First-principles data

crystal; symmetry; system; method; result
D019 Ti3Sn; -; biaxially strained by +2% in the (0001) plane; PBEsol; volume 17.8 Å³ per atom
hexagonal Mg3Y3ZnSi2; No. 189; -; PBEsol; bulk modulus 72 GPa